compound  case  functional  remark  isotropic ⁶⁷Zn hyperfine coupling a [MHz]  axial ⁶⁷Zn hyperfine coupling b (A∥ = a + 2b) [MHz]
zincite (zinc oxide)  Re_Zn, charge +2, spin 3/2, about Cs symmetry, nucleus: Zn with 4 O at 1.94 to 1.99 Å, 3.55 Å from the atom with the most spin, mean of 2 alike  PBEsol on HSE06 geometries  another electronic state than HSE06's; the isotropic part lacks core polarization  13.1  0.51